Calculated properties

A surface Ir atom (bonded to 9 Ir, and to 2 C of the adsorbate; 0.1 Å above the adsorbate-free surface's top heavy atom) beside intact adsorbed C2H2 on uncovered (111) face of iridium (surface coverage 0.98 nm⁻²) was studied in r²SCAN+rVV10, where its shortest bond length Ir-Ir equals 2.71 Å, its longest bond length Ir-Ir equals 2.78 Å, its shortest bond length Ir-C (to the adsorbate) equals 2.18 Å and its longest bond length Ir-C (to the adsorbate) equals 2.19 Å.